DFT results

Calculations on the Vac$_\text{In}^{0}$ defect (site 4 of 4) in In$_{4}$GaAs$_{3}$Sb$_{2}$ (Cm, #8) (30-atom simulation cell) with optPBE-vdW yield a calculated gap between filled and empty levels of 0.000 eV.
Calculations on a neutral Ga-on-Sn antisite (4-fold site) in Sr2Cu4GaSn3 (P-4m2) (30-atom cell, from the pure elements) with optB88-vdW (remark: doubtful: it includes the strain energy of another functional's geometry) yield a formation energy of -0.3 eV.
Calculations on the (0001) facet of Ti$_{2}$Pd$_{2}$Sn (R$\bar{3}$m, #166) (slab thickness = 4.7 Å) with PBEsol+DMFT yield a calculated band gap of 0.0 eV.
With HSE06, we obtain for Li substituting for Pd (site 6 of 7) in Pd13B2 (P-1) (1 in 26) a substitution energy of -0.8 eV.
Calculations on Ni$_{3}$GeSi$_{2}$ (P2$_{1}$/m, #11) with SevenNet-0 (machine-learned potential) yield a volume of 12 Å³/atom.
With PBEsol, we obtain for the (101) facet of Ti$_{3}$WNi$_{2}$ (P4/mmm, #123) (slab thickness = 11.7 Å) a density of states within about 0.2 eV of the Fermi level of 1.228 states/eV per atom.
With r2SCAN, we obtain for the F$_\text{S}$ defect (site 1 of 4) in Bi$_{3}$InS$_{6}$ (Cmc2$_{1}$, #36) (substitution level 1/24) (remark: doubtful) a substitution energy of -1.7 eV.
Calculations on In substituting for Ga in BaGaAl (P4/nmm) (1 in 8) with LDA (remark: doubtful: it includes the strain energy of another functional's geometry) yield a substitution energy of 0.2 eV.
Calculations on Fe$_{3}$Co$_{3}$Pt$_{2}$Ni$_{2}$ (Pm, #6) with PBEsol yield a density of states within about 0.4 eV of the Fermi level of 0.950 states/eV per atom, a spin polarisation near the Fermi level of -46.76 % and a largest spin moment on one atom of 2.815 μB.
Calculations on In substituting for Ga in Hf2GaC (P63/mmc) (1 in 8) with r2SCAN+SOC (remark: doubtful: it includes the strain energy of another functional's geometry) yield a substitution energy of 0.3 eV.
With PET-MAD-S 1.6 (machine-learned potential), we obtain for YScTe$_{4}$ (C2/c, #15) a shear modulus (Hill average) of 17.62 GPa, a Young's modulus (Hill average) of 45.53 GPa, a highest zone-centre vibration of the computed cell of 220.3 cm⁻¹, an energy of mixing from ScTe2 and YTe2 in the Immm structure of -16.76 meV/atom, a Poisson's ratio (Hill average) of 0.292 and a longitudinal speed of sound in a polycrystal of 3.276 km/s.
Calculations on Mg substituting for Ag in Y5Rh2Ag (Fmmm) (1 in 4) with vdW-DF3-opt1 (remark: doubtful: it includes the strain energy of another functional's geometry) yield a substitution energy of 0.9 eV.